DFT results

Task: estimate the r2SCAN+rVV10 with HSE06 band edges result for Sc₂O₃ (100) [Ia3̄] with a LiCl (100) [Fm3̄m] overlayer.
Answer: valence offset (film less substrate) -0.575 eV and conduction offset (film less substrate) 1.63 eV

Task: estimate the r2SCAN+rVV10 with HSE06 band edges result for Fm-3m BaF2(111) on Fm-3m CeO2(111).
Answer: valence offset (film less substrate) -2.43 eV and conduction offset (film less substrate) 2.93 eV

Task: estimate the r2SCAN+rVV10 with HSE06 band edges result for ScVO₄ (100) [I4₁/amd] with a NiCl₂ (0001) [R3̄m] overlayer.
Answer: valence offset (film less substrate) 0.522 eV and conduction offset (film less substrate) 0.617 eV

Q: What does r2SCAN+rVV10 with HSE06 band edges give for P63/mmc WS2(0001) on Fm-3m K2Pt(111)?
A: The valence offset (film less substrate) is -0.737 eV and the conduction offset (film less substrate) is -1.06 eV.